First-principles data

Q: What does DFT (PBEsol) give for intermetallic TiNb<sub>3</sub>Ga<sub>4</sub> [Pmm2]?
A: The D(E) averaged from about 0.2 eV below to about 0.2 eV above E<sub>F</sub> is 0.403 states/eV per atom, the G<sub>Hill</sub> is 72.90 GPa, the Hill-averaged Young's modulus is 189.8 GPa, the Poisson's ratio (Voigt–Reuss–Hill average) is 0.302, the polycrystalline P-wave velocity is 5.731 km s⁻¹ and the v<sub>t</sub> (polycrystal) is 3.054 km s⁻¹.

Q: What does SCAN give for lanthanum titanium boride (LaTi<sub>2</sub>B<sub>2</sub>) [I4/mmm]?
A: The D(E) averaged from about 0.2 eV below to about 0.2 eV above E<sub>F</sub> is 0.618 states/eV per atom.

Task: estimate the DFT (LDA) result for titanium cobalt platinum silicide (Ti<sub>2</sub>CoPtSi<sub>2</sub>) [R3m] (on the lattice of Ti2CoNiSi2).
Answer: D(E) averaged from about 0.2 eV below to about 0.2 eV above E<sub>F</sub> 0.581 states/eV per atom

Q: What does DFT (PBEsol) give for intermetallic Ti<sub>4</sub>MnAg<sub>3</sub> [P4/mmm]?
A: The D(E) averaged from about 0.2 eV below to about 0.2 eV above E<sub>F</sub> is 0.950 states/eV per atom, the spin polarisation near the Fermi level is -1.86 % and the maximum spin magnetic moment on a single atom is 0.492 μ_B.

Q: What does hybrid DFT (HSE06) give for intermetallic TaPd<sub>6</sub>Bi [P4/mmm]?
A: The D(E) averaged from about 0.2 eV below to about 0.2 eV above E<sub>F</sub> is 0.489 states/eV per atom.

Q: What does DFT (PBEsol) give for molybdenum zirconium nitride (Mo<sub>4</sub>ZrN<sub>4</sub>) [I4/m]?
A: The D(E) averaged from about 0.2 eV below to about 0.2 eV above E<sub>F</sub> is 0.454 states/eV per atom.

Q: What does vdW-DF-cx give for nickel selenide (Ni<sub>2</sub>Se) [Cmcm]?
A: The D(E) averaged from about 0.2 eV below to about 0.2 eV above E<sub>F</sub> is 1.171 states/eV per atom.

Q: What does DFT (LDA) give for YNi4GaAl2 [R-3m]?
A: The D(E) averaged from about 0.2 eV below to about 0.2 eV above E<sub>F</sub> is 0.421 states/eV per atom.

Q: What does r²SCAN-L give for intermetallic PdAl<sub>2</sub> [Fm-3m] (-1% biaxial strain in the (110) plane)?
A: The D(E) averaged from about 0.2 eV below to about 0.2 eV above E<sub>F</sub> is 0.389 states/eV per atom, the average Fermi velocity is 10.45 10⁵ m/s, the total energy per atom referenced to zero strain is 1.462 meV per atom and the avg. in-plane stress (+ = tension) is -1.456 GPa.

Task: estimate the MVS result for intermetallic TaW<sub>3</sub>Cu<sub>2</sub> [Cmmm] (+3% uniaxial strain along [010], other dimensions held).
Answer: D(E) averaged from about 0.2 eV below to about 0.2 eV above E<sub>F</sub> 0.719 states/eV per atom

Task: estimate the r²SCAN+rVV10 result for intermetallic Co<sub>2</sub>Cu<sub>3</sub> [R-3m].
Answer: D(E) averaged from about 0.2 eV below to about 0.2 eV above E<sub>F</sub> 0.469 states/eV per atom, spin polarisation near the Fermi level -40.88 % and maximum spin magnetic moment on a single atom 1.889 μ_B

Task: estimate the PBEsol+SOC result for cobalt vanadium silicide (CoV<sub>2</sub>Si<sub>2</sub>) [P4/mbm].
Answer: D(E) averaged from about 0.2 eV below to about 0.2 eV above E<sub>F</sub> 0.857 states/eV per atom, maximum spin magnetic moment on a single atom 0.497 μ_B and max. abs. orbital moment on a single atom 0.004 μ_B